Computed values

compound  case  theory  remark  H − H(separated reactants) at 298 K [kJ mol⁻¹]
reactant complex of the gas-phase oxidative addition MoCp(CO)(NO) + HBr → MoHCpBr(CO)(NO)  multiplicity: singlet  PW6B95-D3(BJ)//ωB97X-D3(BJ) (ωB97X-V for some structures)  not checked against measurements  -78.0
the reactant complex of the gas-phase ligand exchange Hf(C2H5)Cl3 + Zn(C2H5)2 → Hf(C2H5)2Cl2 + Zn(C2H5)Cl  singlet  PW6B95-D3(BJ)//ωB97X-D3(BJ)  not checked against measurements  -27.9
an intermediate of the gas-phase ligand exchange Ni(Me-amd)2 + SiH2Cl2 → Ni(Me-amd)Cl + SiH2ClN(C(CH3)(NCH3))(CH3)  singlet, with both the old and the new bonds; Me-amd: N,N'-dimethylacetamidinate  r²SCAN-D4//ωB97X-D3(BJ)  not checked against measurements; spin-contaminated  -61.4
pre-reaction complex of the gas-phase oxidative addition RuCl₄ + H₂O → RuH(OH)Cl₄  multiplicity: singlet  PW6B95-D3(BJ)//ωB97X-D3(BJ)  not checked against measurements; a ground state's spin is unsure  -51.4
reactant complex of the gas-phase protolysis MoHCp2F + HF → MoCp2F2 + H2  multiplicity: singlet  r²SCAN-D4//ωB97X-D3(BJ)  not checked against measurements  -66.2
intermediate on the gas-phase ligand-exchange pathway TaI₅ + Al(N(CH₃)₂)3 -> Ta(N(CH₃)₂)I4 + Al(N(CH₃)₂)2I  singlet, with both the reactant and the product bonds  r²SCAN-D4//ωB97X-D3(BJ)  not checked against measurements  -94.6
product complex of the gas-phase ligand exchange Ru(acac)2(CO)2 + SiH(CH3)3 → RuH(acac)(CO)2 + Si(CH3)3(OC(CH3)(CHC(CH3)(O)))  singlet; acac: acetylacetonate  ωB97M-V//ωB97X-D3(BJ)  not checked against measurements  -46.6
product complex for the gas-phase ligand-exchange reaction SiH₂F₂ + AlH₃ → SiH₃F + AlH₂F  multiplicity: singlet  PW6B95-D3(BJ)//ωB97X-D3(BJ)  not checked against measurements  -91.4
product complex formed when Mo(N(CH₃)₂)4 is silylated by SiH₂Cl₂ in the gas phase to Mo(N(CH₃)₂)3(SiHCl₂) and HN(CH₃)₂  multiplicity: singlet  PBE0-D3(BJ)//ωB97X-D3(BJ)  not checked against measurements  -23.7
product complex of the gas-phase protolysis Rh(EtCp)(CO)2 + HBr → RhBr(CO)2 + EtCpH  singlet; EtCpH: 1-ethylcyclopentadiene  r²SCAN-D4//ωB97X-D3(BJ)  not checked against measurements  -45.1
entrance-channel complex of the gas-phase Mo(CH₃O)₂Cl₂ + CH₃OH → Mo(CH₃O)₃Cl + HCl protolysis  2S+1 = 3  ωB97M-V//ωB97X-D3(BJ)  not checked against measurements  -93.9
entrance-channel complex of the gas-phase RuF₅ + H₂O₂ → Ru(OOH)F₄ + HF protolysis  quartet state  ωB97M-V//ωB97X-D3(BJ)  not checked against measurements  -76.1
reactant-side complex (gas-phase ligand exchange, Ti(CH₃)Cl₃ + SiH₃N(CH₃)₂ → Ti(N(CH₃)₂)Cl₃ + SiH₃CH₃)  multiplicity: singlet  PBE0-D3(BJ)//ωB97X-D3(BJ)  not checked against measurements  -33.9
the reactant complex of the gas-phase insertion PtCl2(CO)2 + GeH2 → Pt(GeH2Cl)Cl(CO)2  singlet  PBE0-D3(BJ)//ωB97X-D3(BJ)  not checked against measurements  -73.0
entrance-channel complex of the gas-phase In(CH₃)(NH₂)₂ + NH₃ → In(NH₂)₃ + CH₄ protolysis  multiplicity: singlet  r²SCAN-D4//ωB97X-D3(BJ)  not checked against measurements  -66.4
gas-phase ligand-exchange intermediate (reactants RhCl(CO)₂ + GeH₄, products RhH(CO)₂ + GeH₃Cl)  S = 0, its only reacting bonds being the original Rh–Cl and the newly formed Rh–H  PBE0-D3(BJ)//ωB97X-D3(BJ)  not checked against measurements  -74.4